First-principles data

1. amorphous InGaZnO4 of low density (5.53 g/cm³), O atom (bonded to 1 In, 1 Ga and 2 Zn; 2.61 Å from the defect) at an O vacancy holding one H (charge -1; as H on metal; the missing O was bonded to 2 In and 1 Ga; nearest metals In at 1.9 Å, Ga at 1.9 Å, In at 2.1 Å, Zn at 3.9 Å and Zn at 3.9 Å): DFT (r2SCAN) (remark: not checked against measurements; a learned potential made the glass; metals trap two of the electrons, and in HSE06 such forms are almost never as stable as charge +1; without the cell's charged background, about 0.2 eV higher per unit of positive charge; with the core hole its sign may differ) initial-state O 1s binding-energy shift (relative to its element's mean in the defect-free film) -0.09 eV, initial-state O 1s binding-energy shift (relative to the same atom without the defect) -0.41 eV
2. gaseous Ir(NH2)2⁺, triplet, cation of: diamidoiridium: ωB97X-D3(BJ) (remark: a ground state's spin is unsure) Ir-N distance (center to ligand) 1.844 Å, N-Ir-N angle 129 degrees
3. Ru2Al3 (I4/mmm), Ti on Al's site, the 2a Al site: RPBE + defect scattering theory (remark: not checked against measurements) residual resistivity in the dilute limit (averaged over directions) 24.5 μΩ cm per at.%
4. alpha-cristobalite SiO2 (101) surface carrying 4.9 × 10¹⁴ NH2/cm², band of the rock of CH2 bonded to C and N (mixed with the rock of CH3 bonded to C; rock of CH3 bonded to N; the higher in wavenumber of 2 such; one mode per cell) at the reacting site after the step N-H* + Hf(NEtMe)4 → N-Hf(NEtMe)3* + HNEtMe, in-plane cell area of 1.6 nm²: r²SCAN+rVV10 (remark: one of several forms of this termination; the product may have lower forms) share of the named motion in the band 34 %